First-principles data

We ran DFT (PBEsol) on IrLa3Pt2 in C2/m, No. 12 and found that its formation energy is -0.94 eV/atom. When HfO6SiZn2 in R3, No. 146 is calculated with hybrid DFT (HSE06), the formation energy is -2.50 eV/atom. We ran DFT (r2SCAN) on F4O3Pu4S in I-42m, No. 121 (remark: doubtful: it includes the strain energy of another functional's geometry) and found that its formation energy is -3.50 eV/atom. We ran DFT (PBEsol) on Y4AsTe3 in I4/mmm and found that its formation energy is -1.45 eV/atom. When HgMgTe4Zn2 in I-42m, No. 121 is calculated with DFT (r2SCAN), the formation energy is -0.58 eV/atom. We ran r2SCAN+D3(BJ) on AgCd2GaO4 in I-42m, No. 121 (remark: doubtful: it includes the strain energy of another functional's geometry) and found that its formation energy is -1.26 eV/atom. We ran DFT (r2SCAN) on Zr12C6As2PSe3 in P-62m and found that its formation energy is -1.31 eV/atom. We ran PET-OMat-S (machine-learned potential) on Sc3RhNi2Sn3 in P-62m and found that its formation energy is -0.71 eV/atom. When BrCl3Cs2F2Ge in Fmm2, No. 42 is calculated with rMS-RPBEl (remark: doubtful: it includes the strain energy of another functional's geometry), the formation energy is -1.73 eV/atom. When HfN5Ti2V2 in I4/mmm, No. 139 is calculated with optPBE-vdW (remark: doubtful: it includes the strain energy of another functional's geometry), the formation energy is -1.54 eV/atom. When CuLa2Mg4Pt in Amm2, No. 38 is calculated with PET-OMat-S (machine-learned potential), the formation energy is -0.44 eV/atom. When IrO4W in I4_1md, No. 109 is calculated with OFR2 (remark: doubtful: it includes the strain energy of another functional's geometry), the formation energy is -1.41 eV/atom.